We ran ωB97M-V//r²SCAN+rVV10 on the reaction SiH3CH3(g) + H* → SiH2CH3* + H2(g) (exchange with a surface group; the two bonds swap partners) at a surface Ge atom on H-covered Ge(110) (1.36 nm² cell) (remark: not checked against measurements) and found that its ΔE‡ (from the adsorbed state) is 2.56 eV, its transition-state energy relative to the separated reactants is 2.32 eV, its activation energy of the reverse reaction starting from the adsorbed products is 2.61 eV and its max(Ej − Ei) over all states i and later states j of the reaction path, including the desorbed state is 2.56 eV.